Computed values

With PBE+U, we obtain for Li2Ni3VO8 (P2/c) a maximum atom-resolved spin moment of 1.180 μ_B.

With SevenNet-0 (machine-learned potential), we obtain for Hg2 S1 Te2 Zn1 (No. 44) (remark: without LO-TO splitting) a maximum zone-center phonon frequency (no LO-TO splitting) of 215 1/cm.

With DFT-PBE, we obtain for In1 N4 Sc1 Y2 (No. 66) a CBM effective mass of 0.31 m_0.

Calculations on Ca3AsNbO7 (I4mm) with PBE+D3(BJ) yield a calculated band gap E_g of 0.00 eV.

With SevenNet-l3i5+D3(BJ) (machine-learned potential), we obtain for Ba2 Hf7 S16 (No. 148) a ΔH_f of -1.75 eV/atom.

Calculations on As1 Ga2 P1 (No. 156) with WC yield an elastic constant C33 of 169.3 GPa, an elastic constant C44 of 38.29 GPa, a polycrystalline Poisson's ratio ν (Hill average) of 0.245, a H_V (empirical estimate) of 7.025 GPa, a polycrystalline longitudinal elastic wave velocity v_l of 5.426 km s⁻¹ and an aggregate shear-wave velocity V_S of 3.153 km s⁻¹.

Calculations on Fe1 Pd3 (No. 221) (keeping the FeCo3 lattice) with DFT-PBE yield an average DOS within approximately ±0.2 eV of the Fermi level of 0.936 states/eV per atom, an average Fermi velocity of 3.054 10⁵ m/s, a spin polarisation in the vicinity of the Fermi level of -51.53 %, a Voigt–Reuss–Hill shear modulus of 169.2 GPa, a VRH Young's modulus of 463.0 GPa and an elastic constant C11 of 702.3 GPa.

Calculations on Se2 Ta1 (No. 160) (keeping the TaS2 lattice) with PBE+D3(BJ) yield a basal-plane resistivity scaling figure of merit (ρ_0λ) of 10.98 10⁻¹⁶ Ω m² and a ρ_0λ along c of 58.07 10⁻¹⁶ Ω m².